Simulation summary

beta-Zr (space group Im3̄m) by PBEsol -> density of states within about 0.2 eV of the Fermi level 1.679 states/eV per atom, mean Fermi velocity 4.245 10⁵ m/s, energy relative to the P6/mmm structure 78.00 meV/atom
GaAl2P3 (space group Cm), +4.5% uniaxial strain along [001] by PBE -> volume 21.5 Å³ per atom
C1 Si3 Ti4 (space group Fmmm) by r2SCAN -> density 4.280 g/cm³, mean distance to the nearest neighbour 2.483 Å, lattice constant a 6.966 Å, lattice constant b 7.080 Å, lattice constant c 9.054 Å, mean distance from the C site to its 12 nearest neighbours 2.737 Å
Ba1 O6 Sr1 Ti2 (space group Fm3̄m), -0.75% [111] uniaxial strain by PBEsol -> lattice constant a 7.866 Å, density 5.688 g/cm³, mean distance to the nearest neighbour 2.128 Å, shortest distance from Sr to its first shell of neighbours 2.772 Å, longest distance from Sr to its first shell of neighbours 2.789 Å, mean transverse strain 0.174 %